{"compound": "ZrF4(-111) in the β phase", "system": "reaction Zr(acac)2* + 2 F* → Zr vacancy + ZrF2(acac)2(g) at a top Zr atom (originally bonded to 6 F), 1.80 nm² cell", "method": "r²SCAN+rVV10", "remark": "not checked against measurements", "desorption energy of the etch product [eV]": 2.71}
{"compound": "an isolated pair of neutral Ar and Ga atoms", "system": "lowest electronic state found, head-on collision, by centre-of-mass energy", "method": "scalar-relativistic MP2", "remark": "not checked against measurements", "distance of closest approach (at 1 eV) [Å]": 2.262, "distance of closest approach (at 3 eV) [Å]": 1.926, "distance of closest approach (at 10 eV) [Å]": 1.576, "distance of closest approach (at 30 eV) [Å]": 1.284, "distance of closest approach (at 100 eV) [Å]": 0.976, "distance of closest approach (at 300 eV) [Å]": 0.722}
{"compound": "amorphous multicomponent oxide with In, Ga and Zn cations in a mole ratio of 2:1:3", "system": "In atom (neighbours O at 2.07, 2.09 and 2.12 Å; nearest metal In at 3.22 Å; 1.4 Å from the defect) with the most spin in its sphere at an O vacancy (charge +1; the missing O was bonded to 1 In and 2 Zn; nearest metals In at 1.4 Å, Zn at 2.5 Å, Zn at 2.8 Å, In at 3.0 Å and Zn at 3.2 Å)", "method": "r²SCAN", "remark": "not checked against measurements; a learned potential made the glass; this method's Ga and In couplings were 30 to 70% too small in two measured radicals; the isotropic part lacks core polarization; this form is never the stable one in HSE06", "isotropic ¹¹⁵In hyperfine coupling [MHz]": 3969, "principal ¹¹⁵In hyperfine value (smallest in size) [MHz]": 3875, "principal ¹¹⁵In hyperfine value (middle in size) [MHz]": 3878, "principal ¹¹⁵In hyperfine value (largest in size) [MHz]": 4153}
{"compound": "equilibrium [PtCl2(H2O)2](aq) + Cl⁻(aq) ⇌ [PtCl3(H2O)]⁻(aq) + H2O", "method": "DLPNO-CCSD(T)/CBS//B3LYP-D4 plus ωB97M-V/SMD solvation with no outer waters", "remark": "the same calculation in ωB97M-V/SMD missed its lab check; the method's mean absolute error on like measurements is 9.5 log units", "log10 of the binding constant at 25 °C": 12.2}
{"compound": "aqueous cleavage of the Si-O bond of Si(C2H5)(OH)2-OSiH3 (a cluster model of a low-k film or a silane's monolayer) by OH⁻", "system": "3 further explicit waters, etchant at 1 mol/L, associative path", "method": "ωB97M-V/C-PCM//B3LYP-D4", "remark": "this method missed its lab check; the change with temperature is unreliable", "log10 of the Eyring rate per bond in s⁻¹ (80 °C, 1 mol/L of etchant)": 3.6}
{"compound": "bare α-Al2O3(0001)", "system": "ordered monolayer of the carboxylic acid C13H26O2 (R-COOH → RCOO* + H*, R = dodecyl, H* on a surface anion), 2.56 molecules per nm², 1 per cell", "method": "optB88-vdW on rev-vdW-DF2 geometries", "remark": "this kind of calculation missed its lab check; such changes were mostly too negative", "change in work function on coating (the step in the vacuum level, with no band bending) [eV]": -0.22}
{"compound": "cubic Sc2O3", "system": "Y dopant on a Sc site (Y_Sc), on the 24d site with 6 O neighbours at a mean 2.12 Å", "method": "r²SCAN with HSE06 band edges", "only stable charge [e]": 0.00}
{"compound": "excess oxygen atom in a-W36Si14N50", "system": "mean over cells, no tunneling", "method": "r²SCAN + harmonic transition-state theory", "remark": "not checked against measurements; for H in metallic glasses such barriers are mostly above the measured ones; a learned potential made the glass; may be off by several orders of magnitude", "log10 of the diffusivity in m²/s (25 °C)": -69.9, "log10 of the diffusivity in m²/s (100 °C)": -57.1, "log10 of the diffusivity in m²/s (400 °C)": -34.6}
{"compound": "COOH(ads) → CO2(ads) + H(ads) on Si-terminated Mo5Si3(110)", "method": "RPBE//rev-vdW-DF2", "remark": "not checked against measurements", "reaction energy (each species adsorbed separately) [eV]": -0.17}
{"compound": "amorphous Si3N4 with 4.3 NH2 and 4.3 NH per nm² versus amorphous SiO2 with 4.1 OH per nm²", "system": "initial uptake of dichlorobis(cyclopentadienyl)hafnium with no inhibitor, precursor at 10 Pa", "method": "transition-state theory on ωB97M-V//r²SCAN+rVV10 (no better than guessing on published processes)", "remark": "r2SCAN+rVV10 missed its lab check on sticking probabilities; first steps on ideal surfaces, not a film's selectivity; one patch of a glass that a learned potential made; the reference surface relaxed to a lower form; the slab has a lower form; this approach missed its lab check on selectivity; uptake on SiO2 may be too low", "log10 of the uptake rate on Si3N4 over that on SiO2 (250 °C)": -3.3, "log10 of the uptake rate on Si3N4 over that on SiO2 (350 °C)": -2.5}
{"compound": "first transition state in the aqueous cleavage of the Si-H bond of Si(SiH3)3-H (a cluster model of silicon) by HO2⁻ (keeping its O-O bond)", "system": "3 further explicit waters, etchant at 1 mol/L, associative path; at this point: Si-O forms", "method": "ωB97M-V/SMD//B3LYP-D4", "Si-H Wiberg bond order (bond to the leaving group)": 0.82, "intrinsic atomic orbital charge on the central Si [e]": 0.12, "intrinsic atomic orbital charge on the leaving H [e]": -0.22, "Si-O Wiberg bond order (forming bond)": 0.17}
{"compound": "the reaction SiH3OCH3* → SiH2OCH3* + H* on Si-terminated TaSi2(10-12)", "method": "optB88-vdW//rev-vdW-DF2", "remark": "the same calculation in rev-vdW-DF2 missed its lab check", "activation barrier from the adsorbed reactant [eV]": 0.20, "energy of the transition state relative to the gas-phase reactant [eV]": -0.90}
{"compound": "monoclinic HfO2", "space_group": "P21/c", "system": "Sc on Hf's site, charge 0, spin 1/2, about C1 symmetry, nucleus: O with 3 Hf at 2.03 to 2.16 Å, 2.77 Å from the atom with the most spin", "method": "r²SCAN on HSE06 geometries", "remark": "a lower, rearranged state exists; in a test radical the isotropic part was over 25% off the all-electron value", "isotropic ¹⁷O hyperfine coupling a [MHz]": -11.4, "axial ¹⁷O hyperfine coupling b (A∥ = a + 2b) [MHz]": -11.5}
{"compound": "reaction Ru(cyclo[C(CHCH3)CHCHCHCH])* → Ru* + cyclo[C(CHCH3)CHCHCHCH]* on Al-terminated RuAl(100) precovered with 7.4 Al per nm²", "system": "1.07 nm² cell", "method": "r²SCAN+rVV10//rev-vdW-DF2", "remark": "the same calculation in rev-vdW-DF2 missed its lab check on clean surfaces' barriers; a lower path, on which other bonds change too, may exist; only an estimate, as no saddle converged", "activation barrier from the adsorbed reactant [eV]": 2.33}
{"compound": "monoclinic (P21/c) Hf0.5Zr0.5O2 with Al on 12.5% and Si on 6.25% of cation sites and compensating vacancies on 3.12% of O sites", "system": "stress-free, one quasi-random Hf13Zr13Al4Si2O62 cell", "method": "r²SCAN", "remark": "not checked against measurements", "mean optical permittivity": 4.34}
{"compound": "rutile GeO2", "space_group": "P42/mnm, tetragonal", "system": "vacancy-H pair (Vac_Ge–H_i), in its lowest form at each charge", "method": "HSEsol", "remark": "the supercell may bias an open shell's anisotropy; not checked against measurements", "lowest principal value of the elastic dipole (positive if it expands the crystal) (charge -2, Fermi level at the valence band top) [eV]": -0.2, "middle principal value of the elastic dipole (positive if it expands the crystal) (charge -2, Fermi level at the valence band top) [eV]": 9.5, "highest principal value of the elastic dipole (positive if it expands the crystal) (charge -2, Fermi level at the valence band top) [eV]": 13.3}
{"compound": "dried amorphous SiO2 surface with strained, exposed Si and a free OH density of 1.4 nm⁻²", "system": "S atom (bonded to 2 H, and to Si of the surface) of intact adsorbed H2S, coverage 0.69 per nm²", "method": "r²SCAN ΔSCF on r²SCAN+rVV10 geometries", "remark": "not checked against measurements; one small patch, and a learned potential made the glass; the surface is metastable, as it has a lower form", "core-level S 2p3/2 binding-energy shift (relative to S bonded to 2 H in gaseous H2S) [eV]": 1.53, "initial-state part of the S 2p3/2 shift (relative to S bonded to 2 H in gaseous H2S) [eV]": 2.76, "final-state (screening) part of the S 2p3/2 shift (relative to S bonded to 2 H in gaseous H2S) [eV]": -1.23}
{"compound": "rhombohedral Sb2Te3", "system": "P in an interstitial position (P_i)", "method": "r²SCAN+rVV10", "Bader charge of the P atom (defect charge -1) [e]": -0.50}
{"compound": "rock salt GaN with Mg on 4.17% of the cation sites and O on 4.17% of the anion sites", "system": "stress-free, one quasi-random Ga46Mg2N46O2 cell", "method": "PBEsol", "remark": "not checked against measurements", "lattice constant a [Å]": 4.224}
{"compound": "(100)-oriented HfF4 surface", "system": "reaction Hf* + 4 F* + 3 HCOOH(g) → Hf vacancy + HfF(HCOO)3(g) + 3 HF(g) at a top Hf atom (originally bonded to 6 F), 1.52 nm² cell", "method": "r²SCAN+rVV10", "remark": "this method missed its lab check on which materials etch", "overall reaction energy per atom removed [eV]": 4.02}
{"compound": "gaseous In(SH)3", "system": "name: tris(sulfanyl)indium", "method": "r²SCAN-D4//ωB97X-D3(BJ)", "remark": "not checked against measurements", "vertical ionization energy [eV]": 9.15, "adiabatic ionization energy [eV]": 8.96, "vertical electron affinity [eV]": 0.34, "adiabatic electron affinity [eV]": 1.62, "anion vertical detachment energy [eV]": 2.54}
{"compound": "3C-SiC", "system": "native C interstitial (C_i), in its lowest form at each charge", "method": "r²SCAN", "remark": "not checked against measurements", "lowest principal value of the elastic dipole (positive if it expands the crystal) (charge +1, Fermi level at the valence band top) [eV]": 8.5, "middle principal value of the elastic dipole (positive if it expands the crystal) (charge +1, Fermi level at the valence band top) [eV]": 18.3, "highest principal value of the elastic dipole (positive if it expands the crystal) (charge +1, Fermi level at the valence band top) [eV]": 24.4}
{"compound": "an isolated pair of neutral Ne and S atoms", "system": "lowest electronic state found", "method": "scalar-relativistic r²SCAN", "highest occupied orbital energy (0.1 Å apart) [eV]": -2.81, "highest occupied orbital energy (0.125 Å apart) [eV]": -1.91, "highest occupied orbital energy (0.15 Å apart) [eV]": -1.55, "highest occupied orbital energy (0.2 Å apart) [eV]": -1.69, "highest occupied orbital energy (0.25 Å apart) [eV]": -2.17, "highest occupied orbital energy (0.3 Å apart) [eV]": -2.57}
{"compound": "amorphous Si3N4 with 4.3×10¹⁴ cm⁻² NH2 and 4.3×10¹⁴ cm⁻² NH", "system": "reaction N-H* + MoO2Cl2 → N-MoO2Cl* + HCl at a full inhibitor layer of acetic acid (bound by AcOH + NH2* → C2H3O2* + NH3; 4.3 per nm²), less one molecule per cell,, 1.16 nm² cell, gas at 10 Pa", "method": "transition-state theory on HSE06-D3(BJ)//r²SCAN+rVV10", "remark": "not checked against measurements; its edge-sharing tetrahedra may be unusually reactive; one patch of a glass that a learned potential made; the slab has a lower form; with estimated vibrations", "log10 of the net rate per site in s⁻¹, ignoring competing reactions (250 °C)": 1.6, "log10 of the net rate per site in s⁻¹, ignoring competing reactions (400 °C)": 1.3, "log10 of the net rate per site in s⁻¹, ignoring competing reactions (550 °C)": 1.0}